DFT results

[r²SCAN on HSE06 geometries] monoclinic HfO₂ (#14), La–F defect pair (La(Hf)–F(O)), charge -1, spin 1/2, on the O site with 3 Hf at a mean 2.08 Å, about C1 symmetry, nucleus: Hf with 6 O at 2.07 to 2.28 Å and 1 F at 2.12 Å, with the most spin (remark: this charge is never the stable one): Voronoi spin population of the atom = 0.277 electrons